Simulation summary

Task: estimate the TASK result for substitutional N on the O site near the interface of SiO2 on the polar faces of Al0.25Ga0.75N (interface 2, Al0.25Ga0.75N (000-1) (N face)/amorphous SiO2, d = 1.2 Å into the SiO2, site bonded to 2 Si atoms) (remark: one site in one model; a metastable level in HSE06; includes a wider rearrangement of the stack; not converged with the cell's size; the same calculation in HSE06 missed its lab check).
Answer: +1/0 trap level above the Al0.25Ga0.75N valence band edge 2.13 eV

Task: estimate the TASK result for a •N≡Ga3 dangling bond with an added Cl, near the interface of Si3N4 on polar-face Al0.25Ga0.75N (interface 2 (Si3N4 on N-polar Al0.25Ga0.75N(000-1)), 1.0 Å into the Al0.25Ga0.75N) (remark: one site in one model; a lower structure may be missing; the passivant also bonds to other atoms; the passivant doesn't stay bonded at the defect; the defect moves or rebonds away from this site; the same calculation in HSE06 missed its lab check).
Answer: 0/-2 trap level above the Al0.25Ga0.75N valence band edge 1.40 eV